Computed values

Task: estimate the DFT-r2SCAN result for Al on Ti's site in tetragonal PbTiO3 (space group P4mm) (remark: this charge state isn't settled).
Answer: distance from the Al atom to its nearest neighbour, O (charge +1) 1.83 Å and displacement of the Al atom from the lattice site (charge +1) 0.11 Å

Task: estimate the DFT-HSE06 result for interstitial Al in HfZrO4 (space group Cmmm) (remark: this charge state isn't settled).
Answer: distance from the Al atom to its nearest neighbour, O (charge +3) 1.80 Å, distance from the Al atom to its nearest neighbour, O (charge +2) 1.80 Å and distance from the Al atom to its nearest neighbour, O (charge 0) 1.78 Å

Task: estimate the DD-RSH-CAM result for interstitial Al in HfSiO4 (space group I41/amd) (remark: the guest may have taken a host atom's site).
Answer: distance from the Al atom to its nearest neighbour, O (charge -1) 1.67 Å and distance from the Al atom to its nearest neighbour, O (charge -3) 1.70 Å

Q: What does DFT-r2SCAN give for Al_Zr in ferroelectric orthorhombic zirconium oxide?
A: The distance from the Al atom to its nearest neighbour, O (charge +1) is 1.83 Å and the displacement of the Al atom from the lattice site (charge +1) is 0.45 Å.